TiTaNiAu [P4mm] / HSE06 (remark: doubtful: it includes the strain energy of another functional's geometry) / ΔHf -0.34 eV per atom
SrBiO₃ [R-3] / r2SCAN / ΔHf -2.01 eV per atom
YCuPb [P6₃mc] / r2SCAN / ΔHf -0.53 eV per atom
Zr₂NiGeSi [C2/m] / r2SCAN / ΔHf -0.92 eV per atom
SrCa4Bi2O2 [Pmm2] / PBEsol / ΔHf -1.82 eV per atom
SrAl₂S₂Se₂ [Cccm] / r2SCAN / ΔHf -1.59 eV per atom
MoRuGe₄ [P2₁/m] / BEEF-vdW (remark: doubtful: it includes the strain energy of another functional's geometry) / ΔHf -0.05 eV per atom
Nb2VGe6 [C222] / HSE06 / ΔHf -0.32 eV per atom
LaScNiS₃ [P2₁/m] / PET-OMat-S (machine-learned potential) / ΔHf -1.70 eV per atom
PtNi2Cu3 [R-3m] / r2SCAN+rVV10 / ΔHf -0.04 eV per atom
Zr2Pd2InBi [I-42d] / r2SCAN / ΔHf -0.71 eV per atom
NbRu₃Ge₂ [P4/mmm] / HSE06 (remark: doubtful: it includes the strain energy of another functional's geometry) / ΔHf -0.41 eV per atom
AgBrCl [Cm], sheet, 1 layer / r2SCAN (remark: doubtful: it includes the strain energy of another functional's geometry) / ΔHf -0.44 eV per atom
Cu₂STe [P4mm], 2D sheet, 1-layer / LDA (remark: doubtful: it includes the strain energy of another functional's geometry) / ΔHf -0.06 eV per atom
In₃As₂Sb [Cmc2₁] / PBEsol / ΔHf -0.13 eV per atom
WRu2Ga [P4/mmm] / LDA (remark: doubtful: it includes the strain energy of another functional's geometry) / ΔHf -0.18 eV per atom
PbCd₃Se₄ [Pm] / LDA (remark: doubtful: it includes the strain energy of another functional's geometry) / ΔHf -0.42 eV per atom
Y₃IrNi₂Al₃ [P-62m] / LDA (remark: doubtful: it includes the strain energy of another functional's geometry) / ΔHf -0.68 eV per atom
Pt₇Ag₅ [P2/m] / r2SCAN+SOC (remark: doubtful: it includes the strain energy of another functional's geometry) / ΔHf 0.02 eV per atom
Ta3VCu2 [Amm2] / r2SCAN / ΔHf 0.09 eV per atom
Cr2CoC [Pnma] / mBEEF (remark: doubtful: it includes the strain energy of another functional's geometry) / ΔHf 0.19 eV per atom
Sr₂CdSb₂ [Cmc2₁] / r2SCAN / ΔHf -1.03 eV per atom
Ti₃C [Immm] / HSE06 (remark: doubtful: it includes the strain energy of another functional's geometry) / ΔHf -0.53 eV per atom
Cd₂Zn₂Se₃Te [C2] / PBEsol / ΔHf -0.55 eV per atom